First-principles data

According to rVV10, CaN2Cl2 (space group C2/m) (under biaxial strain of +2.4% in the (001) plane) (remark: without LO-TO splitting) has a top zone-centre optical mode of 2310 cm^-1.